compound, symmetry, case, method, remark, result
NaNbS3, R3c, -, MACE-MPA-0+D3(BJ) (machine-learned potential), -, single-crystal elastic constant C11 79.66 GPa; single-crystal elastic constant C12 59.06 GPa; single-crystal elastic constant C13 41.82 GPa; single-crystal elastic constant C33 66.65 GPa; single-crystal elastic constant C44 -3.07 GPa
hexagonal close-packed Ta, -, -, PET-OMAD-S (machine-learned potential), -, single-crystal elastic constant C11 -263.7 GPa; single-crystal elastic constant C12 680.1 GPa; single-crystal elastic constant C13 174.0 GPa; single-crystal elastic constant C33 282.4 GPa; single-crystal elastic constant C44 -4.44 GPa
face-centered cubic Mo, -, -, CHGNet 0.3.0 (machine-learned potential), doubtful: the cell is unstable against strain in DFT, single-crystal elastic constant C11 164.7 GPa; single-crystal elastic constant C12 234.8 GPa; single-crystal elastic constant C44 9.35 GPa
SrO, P4/nmm, -, LDA, doubtful: the cell is unstable against strain in DFT, single-crystal elastic constant C11 0.09 GPa; single-crystal elastic constant C12 262.0 GPa; single-crystal elastic constant C13 -5.67 GPa; single-crystal elastic constant C33 104.4 GPa; single-crystal elastic constant C44 8.68 GPa
Au4Co5Sn3, P3m1, -, SevenNet-l3i5 (machine-learned potential), -, single-crystal elastic constant C11 124.9 GPa; single-crystal elastic constant C12 208.3 GPa; single-crystal elastic constant C13 72.99 GPa; single-crystal elastic constant C33 42.22 GPa; single-crystal elastic constant C44 -1.01 GPa
Pb3SnO, Pm-3m, -, SevenNet-l3i5 (machine-learned potential), -, single-crystal elastic constant C11 93.54 GPa; single-crystal elastic constant C12 52.01 GPa; single-crystal elastic constant C44 -0.90 GPa
InBN2, R3m, -, PET-OMAD-S (machine-learned potential), doubtful: the cell is unstable against strain in DFT, single-crystal elastic constant C11 59.81 GPa; single-crystal elastic constant C12 291.5 GPa; single-crystal elastic constant C13 109.8 GPa; single-crystal elastic constant C33 527.0 GPa; single-crystal elastic constant C44 66.88 GPa
LiGaIr4O8, F-43m, -, MACE-MPA-0 (machine-learned potential), -, single-crystal elastic constant C11 126.1 GPa; single-crystal elastic constant C12 99.62 GPa; single-crystal elastic constant C44 -2.85 GPa
FeCoPd2, Fm-3m, -, PBEsol, doubtful: the cell is unstable against strain in DFT, single-crystal elastic constant C11 130.9 GPa; single-crystal elastic constant C12 223.1 GPa; single-crystal elastic constant C44 107.9 GPa
B2 TaRu, -, -, optB88-vdW, doubtful: the cell is unstable against strain in DFT, single-crystal elastic constant C11 137.6 GPa; single-crystal elastic constant C12 311.1 GPa; single-crystal elastic constant C44 78.04 GPa
InBAl4N6, P3m1, -, PET-MAD-S 1.6 (machine-learned potential), -, single-crystal elastic constant C11 184.0 GPa; single-crystal elastic constant C12 262.9 GPa; single-crystal elastic constant C13 110.3 GPa; single-crystal elastic constant C33 426.0 GPa; single-crystal elastic constant C44 79.03 GPa
Mg2TiGeSe6, R3, -, MACE-MPA-0 (machine-learned potential), -, single-crystal elastic constant C11 72.96 GPa; single-crystal elastic constant C12 53.38 GPa; single-crystal elastic constant C13 31.04 GPa; single-crystal elastic constant C33 58.97 GPa; single-crystal elastic constant C44 7.38 GPa
ordered ScIn0.5Ga0.5S3, P-3m1, -, MACE-MPA-0+D3(BJ) (machine-learned potential), -, single-crystal elastic constant C11 92.65 GPa; single-crystal elastic constant C12 106.4 GPa; single-crystal elastic constant C13 32.20 GPa; single-crystal elastic constant C33 139.6 GPa; single-crystal elastic constant C44 23.49 GPa
Co2NBr, P-4m2, constrained to the Co2NCl lattice, PET-MAD-S 1.6 (machine-learned potential), -, single-crystal elastic constant C11 270.1 GPa; single-crystal elastic constant C12 84.92 GPa; single-crystal elastic constant C13 161.5 GPa; single-crystal elastic constant C33 316.4 GPa; single-crystal elastic constant C44 -21.21 GPa
RuCoSi4, R-3m, -, MACE-MPA-0 (machine-learned potential), -, single-crystal elastic constant C11 197.9 GPa; single-crystal elastic constant C12 142.5 GPa; single-crystal elastic constant C13 149.3 GPa; single-crystal elastic constant C33 218.6 GPa; single-crystal elastic constant C44 30.08 GPa
HfZr2S6, I4/mmm, -, MACE-MPA-0 (machine-learned potential), -, single-crystal elastic constant C11 119.3 GPa; single-crystal elastic constant C12 120.3 GPa; single-crystal elastic constant C13 70.97 GPa; single-crystal elastic constant C33 169.5 GPa; single-crystal elastic constant C44 0.62 GPa